Calculated properties

We ran Stillinger-Weber (force field) on rhombohedral Hg₂Zn₅S₅Se₂ (R3m) and found that its lowest optical phonon at the zone centre (negative if imaginary) is 28.78 cm⁻¹.

We ran optB88-vdW on orthorhombic IrBiTe (Pmn2₁) and found that its computed band gap is 0.0 eV.

We ran DFT-PBEsol on monoclinic Sc₄SnSbTe₂ (P2/m) (in the Sc₄SnAsTe₂ lattice) and found that its density of states within about 0.2 eV of the Fermi level is 0.333 states/eV per atom.

We ran DFT-PBEsol on rhombohedral BaPd₄O₈ (R-3m) and found that its density of states within about 0.4 eV of the Fermi level is 0.825 states/eV per atom.